formula & case & method & remark & ¹⁷O NMR quadrupolar coupling parameter C_Q [MHz] \\
\hline
low-density a-InGaZnO4 (ρ = 5.24 g/cm³) & O atom (bonded to 2 In and 1 Ga at 1.82 to 2.14 Å), defect-free, quenched sample 4 & LAK on r2SCAN geometries & such values missed their lab check; a learned potential made the glass & 4.43 \\